{"formula": "N1 Se1 Ti1 Zr1", "sg": "P-6m2", "xc": "LAK", "D(E) averaged from about 0.2 eV below to about 0.2 eV above EF [states/eV per atom]": 0.424}